Computed values

Mo2SSeTe2 (P3m1), neutral Te-on-S antisite, 24-atom cell by HSE -> theoretical largest eigenvalue gap in the neighborhood of the Fermi level 0.852 eV, theoretical E$_{LUMO}$ − E$_{HOMO}$ 0.852 eV
Mo2 W5 (No. 139), niobium dopant on a molybdenum site, 10% Nb by GGA-PBE -> cell parameter a 3.179 Å, cell length c 22.25 Å, average distance from the impurity site to the 8 nearest atoms 2.765 Å, ΔV/V (per-atom volumes) 0.340 %
brucite MgH$_{2}$O$_{2}$ (No. 164), sheet, 1 layer by SevenNet-0+D3(BJ) (machine-learned potential) -> heat of formation -1.78 eV/atom
Mo4SeS3Te4, Ta substituting for Mo (next to 2 S, 1 Se and 3 Te) in a sheet, 1 in 16 by GGA-PBEsol (remark: doubtful) -> E$_{vac}$ − E$_{VBM}$ 5.68 eV